Simulation summary

Formula & Symmetry & Functional & Formation energy from the elements [eV atom⁻¹] \\
\hline
Ba3 Ca1 O6 Sr2 & C2, No. 5 & r2SCAN meta-GGA & -2.90 \\
Au7 Mn5 & C2/m, No. 12 & MACE-MPA-0 (machine-learned potential) & -0.06 \\